Mg$_2$TiSiO$_6$ (R3), +0.8% isotropic strain within the (10$\bar{1}$0) plane / DFT (r2SCAN) / theoretical band gap 3.9 eV
VCr$_2$AlO$_6$ (R3) / r²SCAN+rVV10 (remark: not the ground state) / theoretical band gap 0.9 eV
Ba$_2$TiTaO$_6$ (P4/mmm), +1% isotropic strain within the (100) plane / DFT-PBE / theoretical band gap 0.0 eV
VSeTe, free-standing 2D crystal, biaxial in-plane strain ε = +0.5% / AM05 / theoretical band gap 0.1 eV